Computed values

DFT (r2SCAN) gives LiCuMnS2 in Fdd2 a computed E_g^dir of 2.22 eV.
r²SCANh predicts that CuFeF6 in R-3 has a heat of formation of -2.2 eV per atom.
DFT (r2SCAN) predicts that K4Ag3O4 in I4/mmm (remark: the magnetic order is undecided) has a total magnetic moment per atom of 0.0 μB per atom.
DFT (PBE) predicts that ReGa2Ge in P4_2/mnm has a total magnetic moment per atom of 0.0 μB per atom.
DFT (r2SCAN) predicts that silver niobium oxide (AgNbO3) in Cmcm has a heat of formation of -2.1 eV per atom.
DFT (r2SCAN) predicts that KEuCo2O6 in P4/mmm has an average volume per atom of 11 A^3/atom.
DFT (r2SCAN) predicts that Rb3MnH5 in I4/mcm has a mass density of 2.79 g/cc, an energy relative to competing phases of -16 meV per atom and a cohesive energy per atom of 2.14 eV per atom.
DFT (PBE) predicts that CsVMoCl6 in P3m1 has a total magnetic moment per atom of 0.0 μB per atom.
DFT (r2SCAN) predicts that lanthanum nickel manganite (La2NiMnO6) in Fm-3m has a heat of formation of -2.8 eV per atom.
r²SCAN+D3 predicts that (H3O)MgF3·6H2O in Pc has a computed E_g^dir of 6.21 eV.
DFT (r2SCAN) predicts that Sc3IrC4 in Immm has a shear elastic modulus of 125 GPa and a Young modulus of 310 GPa.
r²SCAN+U gives Mn2ScO4F in R-3m an average volume per atom of 12 A^3/atom.
r²SCAN+rVV10 gives BeSiSe3 in P4_2/mnm a heat of formation of -0.7 eV per atom.
r²SCAN+U gives gadolinium chromate(V) (GdCrO4) in I4_1/amd a mass density of 5.56 g/cc and an energy relative to competing phases of -16 meV per atom.
PBEsol+DMFT at 600 K with a fixed double counting, paramagnetic gives Sc2VIr5B2 in P4/mbm (double counting: fixed, kelvin: 600) a DMFT bandgap E_g in the PM phase of 0.0 eV, an effective mass enhancement from dynamical mean-field theory of 1.4, a Sommerfeld parameter γ per f.u. in dynamical mean-field theory (DMFT) of 18.1 mJ/(mol K²), a largest long-lived local moment of the paramagnet along a single axis from dynamical mean-field theory of 0.8 μB and a maximum DMFT instantaneous local moment √⟨m_z²⟩ of 1.92 μB.
r²SCANh gives Ba2Hf3O8 in I-4m2 a computed E_g^dir of 5.12 eV, a computed E_gap with SO coupling of 4.81 eV, a mass density of 8.39 g/cc and an energy relative to competing phases of 43 meV per atom.